First-principles data

According to r2SCAN meta-GGA, In_Al in B8 AlP (1 in every 18 substituted) has a density of states within about 0.4 eV of the Fermi energy of 0.172 states/eV per atom. According to r2SCAN meta-GGA, Pt_Au (site 2 of 3) in orthorhombic Pd₆Au₅Zn (space group Immm) (Pt doping level: 6.67%) (remark: doubtful: it relaxed to a cell whose proportions differ from the given one's by over 8%) has a density of states within about 0.4 eV of the Fermi energy of 0.688 states/eV per atom.